α-rhombohedral B, +3.6% shear deformation between [1-100] and [0001] by GGA-PBE -> calculated band gap 1.24 eV [experimental value: unstrained B (phase not stated): band gap = 1.55 eV (298 K)]
CsCl-type ScAl by GGA-PBEsol -> calculated band gap 0.00 eV